Crystal & Space group & Method & Result \\
\hline
Fe2CaCl8 & No. 15 & r2SCAN+U+rVV10 & electron effective mass along a direction 2° from [001] 27 m₀ \\
AlPd4Sc2Y & No. 166 & DFT-r2SCAN & reflectivity at 450 nm 39 %; reflectivity at 550 nm 47 %; reflectivity at 633 nm 57 %; reflectivity at 650 nm 59 % \\
GaZn2Ni5B2 & No. 127 & DFT-r2SCAN & minimum Ni–B interatomic distance 2.00 Å; minimum Zn–B interatomic distance 2.42 Å; minimum Ni–Ga interatomic distance 2.44 Å \\
C10H14N2O8P2Zn2 & No. 14 & r2SCAN+rVV10 & C 2p electron count per atom (filled states) 2.8; mean energy of the filled carbon 2p states measured from the valence band edge -4.61 eV; P 3p electron count per atom (filled states) 1.5; mean energy of the filled phosphorus 3p states measured from the valence band edge -5.11 eV; O 2p electron count per atom (filled states) 5.1; mean energy of the filled oxygen 2p states measured from the valence band edge -2.62 eV \\